Computed values

Nb2VCuAu (space group I4mm) was studied in DFT-LDA (remark: doubtful: it includes the strain energy of another functional's geometry), where its energy of mixing from Nb2VAu2 and Nb2VCu2 in the I4/mmm structure equals -21.66 meV/atom.
Nb4V2CuAu3 (space group Amm2) was studied in r2SCAN+SOC (remark: doubtful: it includes the strain energy of another functional's geometry), where its energy of mixing from Nb2VAu2 and Nb2VCu2 in the I4/mmm structure equals -2.324 meV/atom.